First-principles data

Co₇Be₃B₈ [No. 191] | r2SCAN | average volume per atom: 7.6 A^3/atom